Computed values

When NaAg2PS4 (I-42m) is calculated with DFT (PBEsol), the formation energy is -0.4 eV per atom.
When Zr2GeC MAX phase (P63/mmc) is calculated with PET-MAD-S 1.6 (machine-learned potential), the formation energy is -1.0 eV per atom.
When PbCdTe2 (C2/m) is calculated with SevenNet-0 (machine-learned potential), the formation energy is -0.4 eV per atom.
When Hf2Co2Ag (P4/mbm) is calculated with PET-OMat-S (machine-learned potential), the formation energy is -0.3 eV per atom.
We ran PET-OMat-S (machine-learned potential) on Au2HfSe3 (C2/m) and found that its formation energy is -0.6 eV per atom.
When HfNi2Al5 (I4/mmm) is calculated with BLYP, the formation energy is -0.6 eV per atom.
We ran r2SCAN+D3(BJ) on LiCdBr3 (C2/m) and found that its formation energy is -1.4 eV per atom.
When TaAsS (P4/nmm) is calculated with HSE06 hybrid DFT (remark: doubtful: it includes the strain energy of another functional's geometry), the formation energy is -0.3 eV per atom.
When Ga4B4As6BiSb (Pm) is calculated with r2SCAN meta-GGA, the formation energy is 0.0 eV per atom.
When Pd5Ag2Sb (I4/mmm) is calculated with PET-OMat-S (machine-learned potential), the formation energy is -0.2 eV per atom.
When Li2GeTe3 (Imm2) is calculated with PET-OMAD-S+D3(BJ) (machine-learned potential), the formation energy is -0.4 eV per atom.
We ran DFT (PBEsol) on ZnHg6Te7 (R3m) and found that its formation energy is -0.2 eV per atom.
When VNi (Pm-3m) is calculated with SevenNet-0 (machine-learned potential), the formation energy is 0.0 eV per atom.
When titanium(III) oxybromide (Pmmn) is calculated with rVV10, the formation energy is -2.4 eV per atom.
When CsKSe (P4/nmm) is calculated with r2SCAN meta-GGA, the formation energy is -1.3 eV per atom.
We ran DFT (PBEsol) on LaIrCu (Imma) and found that its formation energy is -0.5 eV per atom.